Calculated properties

At the HSE06@PBE level, the (111) fluorite-type SrCl2 surface (12.0 Å film) shows a CBM depth below vacuum of 1.63 eV.
According to r2SCAN meta-GGA, the (10-10) trigonal Ga3InAl2Sb6 surface (P31m) (13.1 Å film) has a CBM depth below vacuum of 3.94 eV.
According to DFT-LDA, the (110) 3C-SiC surface (12.4 Å film, hydrogen-capped) has a CBM depth below vacuum of 3.47 eV.
According to PBE0@PBE, the (100) rutile GeO2 surface (4.4 Å film) has a CBM depth below vacuum of 5.18 eV.
According to rev-vdW-DF2, a 2D sheet of monoclinic Mo2WS3Se3 (Cm) (1 layer) (remark: doubtful) has a CBM depth below vacuum of 3.72 eV.
At the DFT (PBEsol) level, the (110) cubic Ge surface (Ia-3) (4.9 Å film, hydrogen-capped) shows a CBM depth below vacuum of 3.44 eV.
At the HSE06 hybrid DFT level, the (0001) rhombohedral Cu3AgO2 surface (R-3m) (6.1 Å film) shows a CBM depth below vacuum of 4.06 eV.
At the PBE+D3(BJ) level, the (110) zinc blende ZnTe surface (6.6 Å film) shows a CBM depth below vacuum of 3.56 eV. Measurements on ZnTe (F-43m) find an electron affinity of 3.5 eV (approximate value).
According to DFT (PBE), a sheet of ReAg2Cl6 (R-3) (1 layer) has a CBM depth below vacuum of 5.39 eV.
At the revTPSS level, the (001) orthorhombic Sn2ZnO5 surface (Cmcm) (15.4 Å film) shows a CBM depth below vacuum of 5.51 eV.
According to WC, the (110) tetragonal ScYN2 surface (P4/mmm) (7.1 Å film) has a CBM depth below vacuum of 2.88 eV.
At the DFT-LDA level, a sheet of AgSbBr4 (P2/m) (2 layers) shows a CBM depth below vacuum of 4.98 eV.